r2SCAN on r2SCAN+rVV10 geometries gives a surface Si atom (bonded to 3 Si, and to Si of the adsorbate; level with the adsorbate-free surface's top heavy atom) beside the adsorbed product of the step Si-H* + SiPh(OMe)3 → Si-SiPh(OMe)2* + MeOH on silicon (100) surface in the 2×1 reconstruction with one hydrogen atom bonded to each dimer atom (coverage = 0.85/nm2) (remark: the product may have lower forms) an initial-state Bader charge of Si (no core hole) of 0.07 e and a Bader charge on core-ionised Si, counting the hole's positive charge of -1.50 e. HSE06 on r2SCAN geometries gives an O atom (bonded to 2 In, 1 Ga and 1 Zn; to 2 In and 1 Ga without the defect; 2.79 Å from the defect) at an O vacancy holding one H (charge -1; as H on metal; the missing O was bonded to 1 In, 1 Ga and 1 Zn; nearest metals Zn at 1.6 Å, In at 2.0 Å, Ga at 2.5 Å, Zn at 3.1 Å and Zn at 3.5 Å) in a-InGaZnO$_{4}$ cooled at a rate of 270 × 10¹² K/s (remark: such values missed their lab check; a learned potential made the glass; it may ionize in a larger cell; metals trap two of the electrons, and in HSE06 such forms are almost never as stable as charge +1; includes a lasting rearrangement of the glass) a ¹⁷O quadrupole coupling constant (C_Q) of 4.04 MHz. r2SCAN+rVV10 gives perovskite SrTiO3 with 1 Zr for Ti in 4 formula units ((001) film at +3% biaxial strain, space group P1, pseudocubic axes a ≤ b) (remark: this method missed its lab check; for one orientation of the dopants; the cell is polar, so this may be a frozen ferroelectric's response; its symmetry isn't settled; r2SCAN+rVV10 missed a lab check of how strain shifts anatase's soft mode; omits the quantum motion that keeps real SrTiO3 non-polar) a soft-mode frequency (E ∥ a) of 67 cm^-1, a soft-mode frequency along the b axis of 67 cm^-1, an ω$_{soft}$ (E ∥ c) of 18 cm^-1, a soft-mode fraction of the ionic dielectric tensor component ε$_{ion}$,aa of 0.17, a b-axis soft-mode contribution normalized to the b-axis ionic dielectric constant of 0.23 and a soft-mode fraction of the ionic dielectric tensor component ε$_{ion}$,cc of 0.61. harmonic transition-state theory on optB88-vdW//rev-vdW-DF2 gives the fragmentation of adsorbed SiBr$_{2}$N(CH$_{3}$)$_{2}$ into N(CH$_{3}$)$_{2}$ and SiBr$_{2}$ adspecies on Si-terminated t-WSi$_{2}$(112) (remark: the same calculation in rev-vdW-DF2 missed its lab check on barriers) a decadic logarithm of the forward rate coefficient in s⁻¹ at 200 °C of 11.6, a decadic logarithm of the forward rate coefficient in s⁻¹ at 300 °C of 11.8, a decadic logarithm of the forward rate coefficient in s⁻¹ at 400 °C of 12.1 and a log10 of the site-normalized backward rate constant in s⁻¹ at unit coverages, 300 °C of 10.2. HSE06+D3(BJ)//r2SCAN+rVV10 predicts that Mn_2 cluster on 1L-WSe$_{2}$ (adsorption only, no surface reaction) (remark: the same calculation in r2SCAN+rVV10 missed its lab check; the heaped form may be barely stable, or a saddle) has an energy of the heaped or upright form less the flat-lying form of 0.53 eV. r²SCAN predicts that a freestanding [100]-oriented nanowire, 1.04 nm in diameter, of cobalt disilicide (CoSi$_{2}$) (space group Fm$\bar{3}$m) (wire stoichiometry Co$_{12}$Si$_{24}$, 36 atoms in the 1D unit cell) (remark: magnetic here, unlike the bulk, perhaps spuriously) has a highest atom-resolved magnetic moment of 1.51 Bohr magnetons, a lowest site magnetic moment (largest moment taken as positive) of -0.14 Bohr magnetons and a summed site magnetic moments Σm_i per 36-atom cell of 3.68 Bohr magnetons. PBE0-D3(BJ)/SMD//B3LYP-D4 predicts that aqueous-phase scission of the tin–oxygen bond in Sn(OH)$_{3}$-OSn(OH)$_{3}$ (a molecular model for SnO$_{2}$) by HCl (1 M pre-complexed etchant, +3 explicit H2O, new metal-ligand bond forms first) (remark: this method missed its lab check; the change with temperature is unreliable; the metal has fewer neighbors than in many solids, so may react far more easily than its film; the metal may hold too few waters; ωB97M-V's barriers on metals are below measured ones; forms with a further bridge, which can be much lower, were left out) has a log10 of the pseudo-first-order Eyring rate constant per bond in s⁻¹ at 80 °C and 1 mol/L preassociated etchant of 6.4. HSE06 (partly with r2SCAN force constants) + T-matrix and Boltzmann transport gives a molybdenum dopant on a gallium site (Mo$_\text{Ga}$) in gallium phosphide (GaP) (charge state -1, free-carrier scattering neglected, defect concentration 1 × 10²⁰ cm⁻³, T = 300 K, RTA) (remark: the same calculation in r2SCAN missed its lab check on dopants that give free carriers; the defect's scattering is probably a little low; from a small supercell, whose images affect the defect strongly) a 50% accumulation frequency of the lattice thermal conductivity of 1.9 THz and a phonon MFP Λ at κ$_{cum}$/κ$_{L}$ = 50% of 810 nm. DD-r2SCAN predicts that iron at a substitutional site (Fe$_\text{C}$) in diamond (carbon) (M$_{tot}$ = 0 μ_B at q = 0, M$_{tot}$ = 1 μ_B at q = -1) (remark: such values missed their lab check) has a Franck–Condon relaxation energy in charge state 0 after a vertical transition from charge state -1 of 0.24 eV, a Huang-Rhys parameter for charge state 0, from the relaxed geometry of charge state -1 of 4.5, a ħΩ (charge 0, 0/-1 configuration coordinate) of 54 meV, a Franck–Condon relaxation energy in charge state -1 after a vertical transition from charge state 0 of 0.26 eV, a Huang-Rhys parameter for charge state -1, from the relaxed geometry of charge state 0 of 4.6 and a ħΩ (charge -1, 0/-1 configuration coordinate) of 55 meV. HSE06 on r2SCAN geometries gives an In atom (bonded to 6 O; 2.54 Å from the defect) at interstitial H (charge -1; as a hydroxyl; nearest metals Ga at 2.4 Å, Zn at 2.5 Å, Zn at 2.5 Å, In at 2.5 Å and Zn at 2.6 Å) in amorphous In-Ga-Zn oxide (In:Ga:Zn = 2:1:3) (remark: such values missed their lab check, which had only other elements; a learned potential made the glass; it may ionize in a larger cell; metals trap two of the electrons, and in HSE06 such forms are almost never as stable as charge +1; includes a lasting rearrangement of the glass) an indium-115 quadrupolar coupling C_Q of 177 MHz. PBEsol on HSE06 geometries gives P on Al's site in alpha-Al2O3 (space group R-3c) (charge -3, spin 1/2, about C1 symmetry, nucleus: O with 4 Al at 1.79 to 2.02 Å, 2.78 Å from the atom with the most spin) (remark: this charge is never the stable one) a ¹⁷O hyperfine coupling (A$_{xx}$ + A$_{yy}$ + A$_{zz}$)/3 of -25.9 MHz, an electron–nuclear dipolar coupling constant T for ¹⁷O (A∥ = A$_{iso}$ + 2T) of -4.92 MHz, a ¹⁷O quadrupolar coupling constant C$_{Q}$ of 2.51 MHz and a N↑ − N↓ in the atom's Voronoi cell of 0.036 electrons. r2SCAN+rVV10 gives anatase-phase TiO$_{2}$ with 1 Nd substituted for Ti and 1 H inserted interstitially in a cell of 8 formula units (lowest in energy of the arrangements tried, cell shape and volume relaxed, space group P1) (remark: not checked against measurements) a mean Ti–X distance (X = bonded atom) of 1.940 angstrom, a minimum bond length around Ti of 1.829 angstrom, a Ti effective coordination number of 5.7, a maximum deviation of titanium from its ideal crystallographic position of 0.33 angstrom, a mean Nd–X distance (X = bonded atom) of 2.318 angstrom and a minimum bond length around Nd of 2.221 angstrom. transition-state theory on PBE0-D3(BJ) with Lindemann falloff predicts that the gas-phase reaction BH2N(C(CH3)(NCH(CH3)2))(CH(CH3)2) → CH3CH(CH3)NC(CH3)NC(CH3)CH3 + BH3 (remark: the same calculation in ωB97M-V missed its lab check on main-group rates; the saddle lies below the separated products) has an upper-limit log10 k (k in s⁻¹) at 300 °C with 100 Pa of N$_{2}$ as bath gas of -4.9. rev-vdW-DF2 gives the loss of one H atom from adsorbed CHCHC(CHC)CHC to the Co(0001) surface, leaving CCHC(CHC)CHC* and H* (remark: not checked against measurements) a ΔE of reaction with adsorbates at infinite separation of 0.02 eV. HSE gives Ru on Ge's site in diamond-cubic Ge (space group Fd-3m) (in its lowest form at each charge) (remark: a charge isn't stable at this strain) a ΔE^f (q = -1, E$_{F}$ = E$_{v}$, hydrostatic, ΔV/V$_{0}$ = +1.5%) of 20 meV, an E$_{f}$(ε) − E$_{f}$(0) for charge state q = -1 with E$_{F}$ at the VBM, biaxial strain ε = +2% in the (001) plane, most favorable orientation of -217 meV, a change in defect formation energy at -1% strain under uniaxial stress along [110] for charge state -1, most favorable orientation, Fermi level at the VBM of -102 meV and a change in defect formation energy at +1% strain under uniaxial stress along [110] for charge state -1, most favorable orientation, Fermi level at the VBM of -90 meV. B2GP-PLYP-D3(BJ)//ωB97X-D3(BJ) gives gaseous IrOCl2⁺ (singlet, cation of: dichlorooxoiridium) a S–T gap E$_{triplet}$ − E$_{singlet}$ (without ZPVE) of 0.42 eV. LAK on r2SCAN geometries gives an O atom (of a hydroxyl; neighbours Zn at 2.04 Å (which has 5 O), Zn at 2.09 Å (4 O), In at 2.15 Å (6 O); H at 1.028 Å; 1.03 Å from the defect) at interstitial H (charge +1; as a hydroxyl; nearest metals Zn at 2.5 Å, Zn at 2.7 Å, In at 2.7 Å, Zn at 2.7 Å and Ga at 2.8 Å) in amorphous In-Ga-Zn oxide (In:Ga:Zn = 1:3:6) (remark: such values missed their lab check; a learned potential made the glass; includes a lasting rearrangement of the glass; the sign means little, as η is near 1) a ¹⁷O quadrupole coupling constant (C_Q) of 3.90 MHz and an asymmetry parameter η of the electric field gradient tensor of 0.93. PBEsol on rescaled r2SCAN geometries gives a suspended (100)-oriented film, 0.66 nm in thickness, of niobium (Nb) (space group Im$\bar{3}$m) (4-layer slab) (remark: not checked against measurements) an energy ΔE above the bulk crystalline phase (T = 0 K) of 0.959 eV/atom and an excess energy normalized by the nominal surface area at 0 K of 2.85 J/m². RPBE ΔSCF on r2SCAN+rVV10 geometries gives a C atom (in C6H17N3Si; bonded to 3 H and N; C-N 1.45 Å) of reacted SiH(NMe2)3 (split into C6H18N3Si (on W) and H (on W)) on bare W(110) (coverage 0.88 per nm²) (remark: its lab check passed, but had no case like this; other products may be lower; the hole is probably overscreened in this small cell) a C 1s binding energy (referenced to the Fermi level, calibrated to one measured line) of 285.66 eV. r2SCAN+rVV10 predicts that the reaction Ni* + PMe3(g) → Ni(PMe3)* at the added Ni atom (originally bonded to 4 Cl) on NiCl$_{2}$(10$\bar{1}$4) with one added NiCl$_{2}$ unit (1.44 nm² slab cell) (remark: not checked against measurements; another spin state is close in energy) has a reaction energy ΔE for taking up the ligand of -2.33 eV. HSE06 ΔSCF on r2SCAN geometries predicts that an O atom (neighbours Ga at 1.81 Å (which has 4 O), In at 2.13 Å (5 O), In at 2.15 Å (7 O); 2.25 Å from the defect) at an O vacancy (charge +2; the missing O was bonded to 2 In and 2 Ga; nearest metals Ga at 2.2 Å, In at 2.6 Å, In at 2.7 Å, Ga at 2.7 Å and Ga at 3.4 Å) in amorphous InGaO_x (In/Ga = 2/1) (remark: not checked against measurements; a learned potential made the glass; without the cell's charged background, about 0.2 eV higher per unit of positive charge) has an O 1s XPS binding energy shift vs. the mean over O atoms in the defect-free film of 0.11 eV. rev-vdW-DF2 gives CO$_{2}$ on an otherwise clean Cu(111) surface (molecularly adsorbed at 1.14 per nm²) (remark: the same calculation in r2SCAN+rVV10 missed its lab check) an E$_{ads}$ (negative for stable adsorption) of -0.14 eV. r2SCAN+rVV10 gives one Re atom on defect-free freestanding single-layer 1T-TiS$_{2}$ (TS for passing through the sheet) a distance of the atom from the monolayer mid-plane of 0.28 angstrom, a Bader charge of Re of 0.71 e, a m$_{Hirshfeld}$(Re) of 0.03 Bohr magnetons, a total magnetization of 1 Bohr magnetons, a minimum Re–S distance of 2.29 angstrom and a minimum Re–Ti distance of 2.55 angstrom. HSE06 at r2SCAN's lattice predicts that a hydrogen interstitial defect neighboring a phosphorus dopant on a nitrogen site (H$_\text{i}$–P$_\text{N}$) in gallium nitride (GaN) (charge +1, Cs symmetry, local vibrational mode: the 2nd highest of 6 found about its light atoms, a bend or wag of H across its bond to N) (remark: the structure may be metastable in r2SCAN) has a harmonic wavenumber ν̃ of 1128 cm^-1.